First-principles data

1. BaMgGeSe₄ [Ama2]: r2SCAN+rVV10 net magnetic moment μ 0.0 μ_B/atom